Experimentally, Ta2O5 (phase not stated) has a band gap of 4.0 eV (n-type). When Ta2O5 (C2/m) (+2% biaxial strain in the (100) plane, other dimensions held) is calculated with r2SCAN+D3(BJ)-ATM+SOC, the calculated band gap is 3.51 eV.

When ordered K1.5Na1.5H2F (Cm, monoclinic) is calculated with HSE06, the calculated band gap is 4.37 eV.

When Hf2SnTe3H6 (Cm, monoclinic) is calculated with HSE06, the calculated band gap is 0.00 eV.

When Li2ScTlS2Se2 (P1) (-2.25% uniaxial strain along [010]) is calculated with HSE06, the calculated band gap is 2.52 eV.

When Ga3BP4 (P-4m2, tetragonal) is calculated with r2SCAN0, the calculated band gap is 2.20 eV.

We ran rev-vdW-DF2 on GeSb2S2Te2 (R3m, rhombohedral) (applied [11-20]–[0001] shear of +3.6%) and found that its calculated band gap is 0.00 eV.

We ran LAK on AgAuSnO2 (C2/c) and found that its calculated band gap is 1.07 eV.

We ran LDA on GaAl3N3P (Amm2) (at 3 GPa) and found that its calculated band gap is 0.00 eV.

We ran PBEsol on Mg2CdZnO4 (R-3m) and found that its calculated band gap is 1.78 eV.

When LiZrPtGa (F-43m, cubic) (+4.5% biaxial (001) strain at constant perpendicular cell length) is calculated with optB88-vdW, the calculated band gap is 1.09 eV.

When ordered Sn0.5Ge0.5S2 (I-4, tetragonal) is calculated with r2SCAN, the calculated band gap is 2.59 eV.

When Zn4SSe3 (P3m1) (-1.5% biaxial strain in the (0001) plane, other dimensions held) is calculated with RS-DDH, the calculated band gap is 2.73 eV.

We ran PBEsol on SrPdCl6 (R-3m, rhombohedral) and found that its calculated band gap is 0.82 eV.

When Zn2Ge3O8 (C2/m, monoclinic) is calculated with N12-SX, the calculated band gap is 4.40 eV.

We ran HISS on TiRuFeGe (F-43m, cubic) (-1.5% strain applied along the [001] axis) and found that its calculated band gap is 1.61 eV.

When Pd5Hg (Cmmm, orthorhombic) (lattice parameters set to Pd5Zn values) is calculated with PBEsol, the calculated band gap is 0.00 eV.